MnFeTe2(11-20) [P-3m1, #164], slab thickness = 8.3 Å by GGA-PBE => largest spin moment on one atom 3.706 μB
NiAs-type FeTe by HSE => largest spin moment on one atom 2.711 μB; vs experiment: FeTe (P4/nmm): ordered moment = 2.3 μB (for Fe, approximate)
CoF3(10-10) [R-3c, #167], slab thickness = 4.4 Å by PBE+U (remark: not the ground state) => largest spin moment on one atom 3.197 μB
Ni2MnIn(110) [Fm-3m, #225], slab thickness = 6.4 Å by GGA-PBE (remark: doubtful: the result may have an error that comes from the set-up or the analysis) => largest spin moment on one atom 3.712 μB
pyrochroite H2MnO2, freestanding sheet, 1-layer-thick film by LDA+U (remark: not the ground state) => largest spin moment on one atom 4.640 μB
HfVO4(100) [P-421m, #113], slab thickness = 7.0 Å by WC => largest spin moment on one atom 1.583 μB
GeC [P3m1, #156], neutral vacant Ge site (site 4 of 5), 30-atom simulation cell by GGA-PBEsol => largest spin moment on one atom 0.376 μB
CrGaS2Br2 [Pmm2] by HSE => largest spin moment on one atom 3.076 μB
hcp Gd(0001) [P63/mmc, #194], slab thickness = 8.7 Å by WC => largest spin moment on one atom 7.269 μB
VCrO2Br2, sheet by GGA-PBE => largest spin moment on one atom 2.475 μB
VO2(010) [Pnma, #62], slab thickness = 7.7 Å by GGA-PBE => largest spin moment on one atom 1.203 μB
CrSiTe3 [R-3, #148], freestanding sheet, N = 2 layers by r²SCAN+D3(BJ) => largest spin moment on one atom 3.320 μB
orthorhombic CrVO4 [Cmcm] by GGA-PBE => largest spin moment on one atom 2.301 μB; vs experiment: ordered moment = 2.1 μB (for Cr, 4.2 K)
Sr2NiWO6 [I4/m], (100) surface, 11.2 Å film by GGA-PBE (remark: not the ground state) => largest spin moment on one atom 1.493 μB
MnNiCl4, freestanding sheet by revPBE => largest spin moment on one atom 4.650 μB
stannite-type Cu2CoSnS4, Cr atom occupying a Co lattice site, site fraction 1/4 by r²SCAN (remark: doubtful) => largest spin moment on one atom 3.289 μB
chalcopyrite Ga0.5Al0.5P, neutral P antisite on the Ga site, 32-atom simulation cell by LDA => largest spin moment on one atom 0.000 μB
AlN [R-3m], neutral Al vacancy, under +0.8% of biaxial strain in the (111) plane, 32-atom cell by GGA-PBEsol => largest spin moment on one atom 0.063 μB
thortveitite-type Mn2V2O7(110), slab thickness = 5.1 Å by PBE+U => largest spin moment on one atom 4.651 μB
α-CuV2O6 [P-1], (100) surface, 6.7 Å film by LDA (remark: doubtful) => largest spin moment on one atom 0.257 μB
In2GaSbAs2 [P3m1, #156], neutral vacant Sb site (next to 3 Ga and 1 In), 36-atom simulation cell by GGA-PBE => largest spin moment on one atom 0.072 μB
Sr2TiVO6 [P4/mmm, #123] by GGA-PBE (remark: doubtful: the smearing may have much effect on the result) => largest spin moment on one atom 0.818 μB
Ta2O5 [Cmmm], N substituting for O (site 3 of 3), 10% N by GGA-PBE (remark: doubtful) => largest spin moment on one atom 0.463 μB
TiVO4(010) [Pmn21, #31], slab thickness = 7.4 Å by HSE06+D3(BJ)-ATM => largest spin moment on one atom 0.782 μB